DFT results

Calculations on the (100) facet of Sr2CoPtO6 [I4/m, tetragonal] (7.9 Å film) with r²SCAN yield a N(E) within ~0.2 eV of EF of 0.423 states/eV per atom, a spin polarisation of the electronic states near the Fermi level of -57.86 % and a maximum local spin moment of 2.647 μB.